DFT results

The reaction Y-O-H* + ZrCl4 → Y-O-ZrCl3* + HCl (next cycle's ligand exchange; following O-H* + YCp3 → O-Y(C5H5)2* + CpH and then O-Y(C5H5)2* + H2O → O-Y(C5H5)(OH)* + CpH and then O-Y(C5H5)(OH)* + H2O → O-Y(OH)2* + CpH; the grafted Y is bonded to three O and one OH of the surface) on α-cristobalite SiO2(101) with 4.9 single silanols per nm² (1.63 nm² cell) was studied in r2SCAN+rVV10 (remark: a surface group had already gained or lost an atom, unlike in the equation; the starting fragment isn't quite the equation's), where its H-Cl distance at the transition state (a bond that the reaction forms) equals 1.67 Å, its Zr-O distance at the transition state (a bond that the reaction forms) equals 1.94 Å, its O-H distance at the transition state (a bond that the reaction breaks) equals 1.11 Å and its Zr-Cl distance at the transition state (a bond that the reaction breaks) equals 3.82 Å.
Within rev-vdW-DF2, the reaction SiH2Cl2* → SiHCl2* + H* on Si-terminated CoSi2(111) precovered with 1.3 iPr-amd per nm² (1.49 nm² cell, iPr-amd: N,N'-diisopropylacetamidinate) is found to have a Si-H distance in the transition state (breaking bond) of 1.62 Å, a magnitude of the transition state's imaginary frequency (rigid slab) of 328 cm-1, a net Bader charge on the adsorbate in the transition state of -0.39 e and a zero-point correction to the forward barrier of -0.12 eV.
Interstitial Ta in α-Al2O3 (space group R-3c) (net spin 1 μB at charge 0 and 2 μB at charge -1, in a metastable form at charge 0) was studied in HSE (remark: one charge is never the lowest (negative U); the spin is unsure; such values missed their lab check), where its relaxation energy (charge 0, from the geometry of charge -1) equals 2.21 eV.
an added Ni atom in a-WO₃ (E_F at midgap) was studied in PBEsol on r2SCAN geometries (remark: not checked against measurements; a learned potential made the glass), where its most stable charge state equals 2 e.
The Al–Al complex (Al_{Si}–Al_{Si}) in sinoite (disilicon dinitride oxide) (charge-state-specific ground-state geometry) was studied in DD-r2SCAN (remark: not checked against measurements), where its relaxation volume (charge 0) equals 12.8 Å³.
Within harmonic transition-state theory on r2SCAN+rVV10//rev-vdW-DF2, the reaction SiH4* + F* → SiH3* + HF* on Si-terminated tetragonal MoSi2(112) precovered with 16.9 F per nm² (1.24 nm² cell) (remark: the same calculation in rev-vdW-DF2 missed its lab check on clean surfaces' barriers; the surface itself rearranges; the layer has a lower arrangement that the search missed; the layer rearranges into a lower form than its reference; may include a further rebuilding of the surface; the barrier may be too low, as DFT didn't follow the whole path) is found to have a log10 of the forward rate constant in s⁻¹ (200 °C, per site at unit coverages) of -16.8, a log10 of the forward rate constant in s⁻¹ (300 °C, per site at unit coverages) of -11.6 and a log10 of the forward rate constant in s⁻¹ (400 °C, per site at unit coverages) of -8.0.
Within rev-vdW-DF2, the reaction Rh(acac)(CO)2* + H* → Rh(CO)2* + Hacac* on Rh(211) precovered with 11.2 H per nm² (1.78 nm² cell, Hacac: acetylacetone (enol), acac: acetylacetonate) (remark: this method missed its lab check on clean surfaces' barriers; the barrier may be too low, as DFT didn't follow the whole path; DFT didn't follow the whole path) is found to have an activation barrier from the separately adsorbed reactants of 0.43 eV.
Vacancy-mediated migration of Cd in Ni₂Al₃ intermetallic (space group P3̄m1) (starting from Cd_Ni + V_Ni, lowest-energy pair with Cd moved to the Al site) was studied in RPBE on r2SCAN geometries (remark: not checked against measurements; an upper bound; activation energies built on it missed their lab check), where its migration barrier (within the (001) plane) equals 2.26 eV, its upper bound on the migration barrier (in all three dimensions) equals 2.72 eV and its top of the highest hop in which the guest moves (above the lowest guest-vacancy pair) equals 1.81 eV.
An O atom (bonded to 1 In and 2 Ga; 2.73 Å from the defect) (the higher in coupling of 2 such) at an O vacancy holding two H (charge +2; as one H on metal and a hydroxyl; the missing O was bonded to 1 In, 2 Ga and 1 Zn; nearest metals Ga at 1.8 Å, Ga at 2.3 Å, In at 2.4 Å, Zn at 2.8 Å and Ga at 3.4 Å) in amorphous In-Ga-Zn oxide (In:Ga:Zn = 2:3:1) was studied in LAK on r2SCAN geometries (remark: such values missed their lab check; a learned potential made the glass), where its quadrupole coupling C_Q of ¹⁷O equals 3.87 MHz.
Within DD-RSH-CAM, a Pt-for-Ge substitution (Pt_{Ge}) in ordered Ge₀.₂₅Si₀.₇₅ (space group P4̄m2) (ordered phase of the alloy) (remark: spin-orbit coupling matters here, and is left out; less sure for a partly filled d or f shell; a charge may not be stable; this method missed its lab check) is found to have a transition level below conduction band (0/-1) of 0.01 eV.
Within PBEsol on r2SCAN geometries, vacancy-mediated migration of Be in nickel disilicide (space group Fm3̄m) (substitutional on the Si site, paired with a Si vacancy, chemical potentials limited by the elemental phases or spontaneous vacancy formation, competing compounds neglected) (remark: the same calculation in r2SCAN missed its lab check; an upper bound; diffusion in real samples may be far faster) is found to have an activation energy of diffusion with equilibrium vacancies (Ni-rich) of 1.59 eV and an activation energy of diffusion with equilibrium vacancies (Si-rich) of 2.27 eV.
COOH adsorbed on Ru(10-15) precovered with 0.6 cymene per nm² (1.69 nm² cell, cymene: p-cymene) was studied in rev-vdW-DF2 (remark: this method missed its lab check on clean surfaces; the search may have missed a lower arrangement of the layer), where its formation energy (against H2O(g), CH4(g) and H2(g)) equals 0.72 eV.
Within ωB97M-V/C-PCM//B3LYP-D4, Al–P bond cleavage in Al(OH)₂(H₂O)-PH₂ (a cluster model of AlP) by HCl in aqueous solution (pathway via initial coordination of the entering group to the metal, an alternative to the lowest one located, 3 additional explicit waters, preassembled etchant at 1 mol/L) (remark: this method missed its lab check; the metal has fewer neighbors than in many solids, so may react far more easily than its film; the metal may hold too few waters; ωB97M-V's barriers on metals are below measured ones) is found to have a Gibbs energy barrier at 25 °C (largest rise from the reactants or any minimum reached first) of 49.3 kJ/mol.
Within PBEsol (partly with r2SCAN force constants) + T-matrix and Boltzmann transport, a P-for-O substitution (P_{O}) in monoclinic hafnium dioxide (three-coordinate oxygen site with phosphorus relaxed off center, charge state -1, defect density 1 × 10^20 cm^-3, without electron-phonon scattering, orientationally averaged) (remark: the same calculation in r2SCAN missed its lab check on dopants that give free carriers; the defect's scattering is probably a little low; the host's anharmonic force constants fit less well than usual) is found to have a lattice thermal conductivity at 300 K (with only the defect's force-constant change) of 10.2 W/(m K).
monolayer SnSSe on monolayer HfSe₂, Se-Sn-S from the bottom, in AbC AbC stacking (stacking order: bottom → top, anions: uppercase, in-plane lattices: strained to match) was studied in HSE06 on r2SCAN+rVV10 geometries (remark: not checked against measurements), where its calculated band gap equals 1.12 eV.
the Si–Si bond-breaking reaction of HF₂⁻ with SiF₃-SiF₃, a cluster model for silicon, in water (explicit solvation by 3 further H2O, 1 mol dm⁻³ etchant, by an associative mechanism) was studied in r2SCAN-D4/SMD//B3LYP-D4 (remark: this method missed its lab check), where its Gibbs energy barrier at 25 °C (largest rise from the reactants or any minimum reached first) equals 50.2 kJ/mol and its log10 of the Eyring rate per bond in s⁻¹ (25 °C, 1 mol/L of etchant) equals 4.0.
W on a lattice site (W_{Si}) in c-elemental silicon (1 × 10²⁰ cm⁻³ defects in the -1 charge state, 1 unpaired electron each, excluding scattering by free carriers) was studied in HSE06 (partly with r2SCAN force constants) + T-matrix and Boltzmann transport (remark: the same calculation in r2SCAN missed its lab check on dopants that give free carriers; leaves out scattering by the defect's spin or reorientation; from a small supercell, whose images affect the defect strongly; the force constants are rough), where its reduction of the lattice thermal conductivity at 300 K equals 67 % and its added thermal resistivity at 300 K equals 12 m K/kW.
N(CH3)3 adsorbed on Al/Cu-terminated θ-CuAl2(101) was studied in detailed balance with unit sticking on rev-vdW-DF2 (remark: this method missed its lab check on binding energies), where its log10 of the desorption rate constant in s⁻¹ (200 °C) equals 6.4, its log10 of the desorption rate constant in s⁻¹ (300 °C) equals 8.1 and its log10 of the desorption rate constant in s⁻¹ (400 °C) equals 9.3.
Zr migration by the vacancy mechanism in ZrC (space group Fm-3m) (self-diffusion) was studied in r²SCAN, where its relaxation volume (in the lowest state) equals 2.4 Å³ and its relaxation volume (at the transition state) equals 6.6 Å³.
the surface reaction hfac(ads) + NH₃(ads) → Hhfac(ads) + NH₂(ads) on Ir(100) (Hhfac: hexafluoroacetylacetone (enol), hfac: hexafluoroacetylacetonate) was studied in RPBE//rev-vdW-DF2 (remark: a lower minimum lies just before the saddle), where its activation barrier from the separately adsorbed reactants equals 1.01 eV.
Rh on Ti's site in rutile TiO2 (space group P42/mnm) (charge +2, spin 3/2, about C2 symmetry, nucleus: O with 3 Ti at 1.94 to 1.99 Å, 3.44 Å from the atom with the most spin, mean of 2 alike) was studied in PBEsol on HSE06 geometries (remark: the ground state is unsure; the sign means little, as η is near 1), where its quadrupole coupling eQVzz/h of ¹⁷O equals -1.04 MHz.
Within r²SCAN, Cd substituting for Zn at a c-type threading screw dislocation (TSD) in zinc(II) oxide (space group P6₃mc) (b = [0001], line direction [0001], lowest-energy core found, one defect every 10.4 Å along the line) is found to have a distance from Cd to its nearest atom (at the core, charge 0) of 2.29 Å, a Löwdin charge of Cd (at the core, charge 0) of 1.44 e, a distance of its best site from the core's centre (charge 0) of 1.8 Å and an excess Voronoi volume of its best site in the clean core (charge 0) of 7.7 %.
Te on P's site at the P core of the 90° Shockley partial in InP (space group F-43m) (Burgers vector 1/6⟨112⟩, line along ⟨110⟩, glide plane (111), core structure: glide set, with the double-period reconstruction, one defect per 16.7 Å of line) was studied in r²SCAN (remark: this method missed its lab check in Si; includes the potential of a charged line, which depends on the cell), where its binding energy to the dislocation (positive if they attract, Fermi level 0.49 eV above the valence band) equals -0.01 eV and its binding energy to the dislocation (positive if they attract, Fermi level 1.03 eV above the valence band) equals 0.75 eV.
A Zn atom (bonded to 4 O; 2.35 Å from the defect) at interstitial H (charge -1; as a hydroxyl; nearest metals Zn at 2.4 Å, Zn at 2.4 Å, Zn at 2.4 Å, Zn at 2.6 Å and Zn at 2.7 Å) in amorphous In-Zn oxide (In:Zn = 1:5) was studied in r²SCAN (remark: not checked against measurements; a learned potential made the glass; metals trap two of the electrons, and in HSE06 such forms are almost never as stable as charge +1; includes a lasting rearrangement of the glass; without the cell's charged background, about 0.2 eV higher per unit of positive charge; with the core hole its sign may differ), where its initial-state Zn 1s binding-energy shift (relative to its element's mean in the defect-free film) equals 0.34 eV and its initial-state Zn 1s binding-energy shift (relative to the same atom without the defect) equals 0.45 eV.